| crystal | space group | theory | average distance from At to its 2 nearest neighbors [Å] | average distance from I to its 2 nearest neighbors [Å] |
|---|---|---|---|---|
| Zr2N2AtI | C2/c | HSE06+D3 | 3.042 | 2.961 |